DFT results

We ran r2SCAN on NbLaCa2O6 in I4/m (remark: doubtful) and found that its hole mass (harmonic mean over directions) is 1.619 m_e. We ran PBEsol on Ag2LaGeSi in I4mm and found that its volume is 20 Å³ per atom. When Zn3CdS3Te in P3m1 is calculated with Stillinger-Weber (force field), the volume is 23 Å³ per atom. When N2S3O2 in C2/c (at 8 gigapascals) is calculated with PET-OMat-S+D3(BJ) (machine-learned potential), the volume is 13 Å³ per atom. We ran PBEsol on Zn2Pt2CuLa in Cccm and found that its bulk modulus is 141 GPa. When Zr4S5Se3 in Pm is calculated with r2SCAN+rVV10, the volume is 24 Å³ per atom. We ran QSGW on MgSnO3 in P21/m (on the lattice of MgGeO3) and found that its calculated smallest direct gap is 4.959 eV. When chalcopyrite magnesium silicon arsenide is calculated with r2SCAN, the bulk modulus is 66 GPa. We ran PBEsol on Bi2SrBaB2S8 in Cm (remark: doubtful) and found that its mean electron mass is 0.51 electron masses. We ran LDA on ZnHg2CdTe4 in Amm2 and found that its shear modulus (Hill average) is 16.52 GPa, its Young's modulus (Hill average) is 44.40 GPa, its highest zone-centre vibration of the computed cell is 172.1 cm⁻¹, its energy of mixing from Cd3ZnTe4 and Hg3ZnTe4 in the Amm2 structure is 0.924 meV/atom, its Poisson's ratio (Hill average) is 0.344 and its longitudinal speed of sound in a polycrystal is 3.140 km/s. When Bi2YNaO6 in R3 is calculated with PBEsol, the elastic constant C13 is 68.07 GPa, the elastic constant C33 is 119.3 GPa, the elastic constant C44 is 45.14 GPa, the Poisson's ratio (Hill average) is 0.312, the longitudinal speed of sound in a polycrystal is 4.768 km/s and the transverse speed of sound in a polycrystal is 2.494 km/s. When GaNi2Mg in P4/mmm is calculated with PBEsol+DMFT, the largest lasting moment of a d shell in the paramagnet is 0.081 μB, the largest instantaneous moment of a d shell is 0.931 μB and the mass enhancement of the quasiparticles is 1.302. When InGaAl3P5 in R3m is calculated with PBEsol, the bulk modulus is 82 GPa. When SrCaN4 in C2 (+2% uniaxial strain along [010]) is calculated with PBEsol (remark: without LO-TO splitting), the top optical phonon is 1588 cm⁻¹. When niobium arsenide (NbAs) in R3m is calculated with LAK, the density of states within about 0.2 eV of the Fermi level is 0.591 states/eV per atom and the mean Fermi velocity is 3.175 10⁵ m/s. When HgCdSe2 in P4/mmm is calculated with HSE06, the energy of formation is -0.4 eV per atom. We ran HSE06 on Mo2BGa in P6_3/mmc and found that its calculated band gap is 0.0 eV. We ran PET-OMAD-S (machine-learned potential) on Ru3Mo2Ti in P4/mmm and found that its elastic constant C44 is 112.9 GPa, its Poisson's ratio (Hill average) is 0.333, its longitudinal speed of sound in a polycrystal is 6.111 km/s, its transverse speed of sound in a polycrystal is 3.061 km/s and its elastic Debye temperature is 421.5 K. When TiHf2S5Se in Cm (under uniaxial strain of +1.5% in the [100] direction) is calculated with PET-OMAD-S+D3(BJ) (machine-learned potential) (remark: without LO-TO splitting), the top optical phonon is 340 cm⁻¹. When Ta2WN3 in Cm is calculated with r2SCAN+SOC, the volume is 11 Å³ per atom. We ran r2SCAN on GaZnNiRu in F-43m (remark: without LO-TO splitting) and found that its top optical phonon is 237 cm⁻¹. We ran r2SCAN on InNiCu2 in P4/mmm and found that its lowest optical phonon at the zone centre (negative if imaginary) is 120.6 cm⁻¹. We ran r2SCAN-L on MgHg5S3Se3 in P3m1 and found that its volume is 28 Å³ per atom. When Li2SiTe3 in Cc is calculated with r2SCAN, the static permittivity is 8. When Ba2Al3GaO8 in P1 is calculated with PBEsol, the bulk modulus is 85 GPa. When LaFI2 in P6_3/mmc is calculated with OFR2, the hole mass (harmonic mean over directions) is 0.823 m_e. When GaAlBaSe4 in Ama2 (under uniaxial strain of -3% in the [001] direction) is calculated with r2SCAN, the energy relative to the unstrained cell is 6.107 meV/atom and the uniaxial stress, positive in tension is -2.195 GPa. When VMoS2Se2 in P-6m2 is calculated with PBEsol (remark: doubtful: it includes the strain energy of another functional's geometry), the energy of formation is -0.8 eV per atom. When GaIn4Sb5 in Imm2 is calculated with HISS, the calculated smallest direct gap is 0.576 eV. As measured, Ga0.2In0.8Sb (alloy, F-43m) has a band gap of 0.23 eV (polycrystal, 300 K, electrical and optical). When SnCoMn2 in F-43m (under biaxial strain of -1% in the (111) plane) is calculated with PBEsol+DMFT, the largest lasting moment of a d shell in the paramagnet is 3.529 μB and the largest instantaneous moment of a d shell is 3.685 μB. We ran optPBE-vdW on CaMg2Zn3 in P4/mmm and found that its lowest optical phonon at the zone centre (negative if imaginary) is 75.80 cm⁻¹. When CuAuPt4 in P4/mmm is calculated with r2SCAN+rVV10, the density of states within about 0.2 eV of the Fermi level is 1.145 states/eV per atom.